## Al1 Mg1 O1 P1 (P2)
r²SCAN+rVV10 results
average volume per atom: 15.4 Å³ per atom

## Al1 Cr1 In1 Mn1 Ti4 (Pmm2)
r2SCAN results
average volume per atom: 16.7 Å³ per atom

## Cd1 Mo1 Te2 (C2/m)
r²SCAN+rVV10 results
average volume per atom: 30.3 Å³ per atom

## Se2 Te1 (Ama2)
r²SCAN+rVV10 results
average volume per atom: 33.6 Å³ per atom

## Ti2VMn2C2 (I4/mmm)
r2SCAN results
average volume per atom: 11.8 Å³ per atom

## F1 O4 P1 Sn2 (P4/nmm)
r²SCAN+rVV10 results
average volume per atom: 16.1 Å³ per atom

## C3 Zr4 (P2/c)
r2SCAN results
average volume per atom: 15.0 Å³ per atom

## Mo2 Nd1 O7 (Cmcm)
r2SCAN results
average volume per atom: 12.8 Å³ per atom